Simulation summary

Calculations on a BaTiO₃(001) thin-film capacitor (polar tetragonal P4mm phase) with Co-terminated CoAl(001) electrodes at zero bias (short circuit) (16 cation planes thick, ending in TiO2 below and BaO above, CsCl-type CoAl strained to fit the film, abrupt single-domain model, polarized away from the top interface, at the interface that the polarization points away from) with r²SCAN+rVV10 (remark: not checked against measurements) yield a number of contacts per unit area between film O and electrode Co atoms of 6.4 per nm², a smallest interatomic separation between film-side O and electrode-side Co of 1.92 Å, an average O(film)–Co(electrode) bond length of 1.92 Å, a number of contacts per unit area between film Ba and electrode Co atoms of 31.8 per nm², a smallest interatomic separation between film-side Ba and electrode-side Co of 2.45 Å and an average Ba(film)–Co(electrode) bond length of 3.33 Å.
Calculations on a ferroelectric Pca2_1 Hf₀.₅Zr₀.₅O₂(111) film sandwiched between Co(0001) electrodes under short-circuit conditions (6 cation planes thick, ordered alloy, hcp Co strained to fit the film, abrupt single-domain model, polarization counted from cubic fluorite, at the interface that the polarization points away from) with r²SCAN+rVV10 (remark: not checked against measurements) yield a number of contacts per unit area between film O and electrode Co atoms of 13.3 per nm², a smallest interatomic separation between film-side O and electrode-side Co of 1.98 Å, an average O(film)–Co(electrode) bond length of 2.08 Å, a number of contacts per unit area between film Zr and electrode Co atoms of 17.7 per nm², a smallest interatomic separation between film-side Zr and electrode-side Co of 2.89 Å and an average Zr(film)–Co(electrode) bond length of 3.19 Å.
Calculations on a metal-ferroelectric-metal stack of (001)-oriented Pca2_1 Hf₀.₅Zr₀.₅O₂ and Co-terminated CoSi₂(001) at zero bias (8 cation planes thick, ordered alloy, fluorite-type CoSi2 strained to fit the film, abrupt single-domain model, polarization counted from cubic fluorite, at the interface that the polarization points away from) with r²SCAN+rVV10 (remark: not checked against measurements; the electrode is strained by up to 5.1%) yield a number of contacts per unit area between film O and electrode Co atoms of 15.1 per nm², a smallest interatomic separation between film-side O and electrode-side Co of 2.02 Å, an average O(film)–Co(electrode) bond length of 2.03 Å, a number of contacts per unit area between film Hf and electrode Co atoms of 11.4 per nm², a smallest interatomic separation between film-side Hf and electrode-side Co of 3.21 Å and an average Hf(film)–Co(electrode) bond length of 3.45 Å.
With r²SCAN+rVV10, we obtain for a metal-ferroelectric-metal stack of (001)-oriented Pca2_1 HfO₂ and Co-terminated CoSi₂(001) at zero bias (8 cation planes thick, fluorite-type CoSi2 strained to fit the film, abrupt single-domain model, polarization counted from cubic fluorite, at the interface that the polarization points away from) (remark: not checked against measurements; the electrode is strained by up to 5.6%) a number of contacts per unit area between film O and electrode Co atoms of 15.3 per nm², a smallest interatomic separation between film-side O and electrode-side Co of 2.03 Å, an average O(film)–Co(electrode) bond length of 2.03 Å, a number of contacts per unit area between film Hf and electrode Co atoms of 22.9 per nm², a smallest interatomic separation between film-side Hf and electrode-side Co of 3.22 Å and an average Hf(film)–Co(electrode) bond length of 3.45 Å.